Calculated properties

Na3YF6 (R3) was studied in DFT-r2SCAN, where its V/N equals 14 Å3/atom. Zr2BeB3 (Pmm2) was studied in linear response in PBEsol, where its EPC constant λ equals 0.30.